First-principles data

Crystal & Space group & Functional & Result \\
\hline
Li2Ca6Mg3ZrS12 & Cm & r2SCAN+rVV10 & ρ$_{calc}$ 2.75 g/cc; energy above the lowest-energy combination of other phases 36 meV atom⁻¹; cohesive energy per atom 4.77 eV atom⁻¹ \\
TbYSb$_2$(20$\bar{2}$1) surface & No. 164 & r2SCAN+rVV10 & workfunction 3.9 eV \\
TiTa$_2$S$_6$ & No. 193 & r²SCAN & ρ$_{calc}$ 5.42 g/cc; energy above the lowest-energy combination of other phases 66 meV atom⁻¹; cohesive energy per atom 5.50 eV atom⁻¹; density of states at the Fermi energy 0.28 per eV per atom \\
Cr$_8$Se$_{13}$ & No. 143 & r²SCAN & formation enthalpy -0.8 eV atom⁻¹ \\